First-principles data

We ran HSE on an arsenic atom occupying a silicon lattice site in alpha-quartz SiO2 (P3_221, no. 154) (charge 0, spin 1/2, about C2 symmetry, nucleus: O with 1 Si at 1.62 Å and 1 As at 1.82 Å, 1.82 Å from the atom with the most spin, mean of 2 alike) (remark: this charge is never the stable one) and found that its smallest-magnitude principal value of the ¹⁷O hyperfine tensor is -87.6 MHz, its intermediate-magnitude principal value of the ¹⁷O hyperfine tensor is -88.1 MHz, its largest-magnitude principal value of the ¹⁷O hyperfine tensor is -208 MHz and its core-polarisation term of the isotropic ¹⁷O HFCC is 31.7 MHz.
When N on O's site in monoclinic HfO2 (P21/c) (charge +2, spin 1/2, on the O site with 3 Hf at a mean 2.08 Å, about C1 symmetry, nucleus: O with 3 Hf at 2.06 to 2.15 Å, 2.6 Å from the atom with the most spin) is calculated with HSE, the smallest-magnitude principal value of the ¹⁷O hyperfine tensor is -0.33 MHz, the intermediate-magnitude principal value of the ¹⁷O hyperfine tensor is -0.74 MHz, the largest-magnitude principal value of the ¹⁷O hyperfine tensor is -16.9 MHz and the core-polarisation term of the isotropic ¹⁷O HFCC is 4.40 MHz.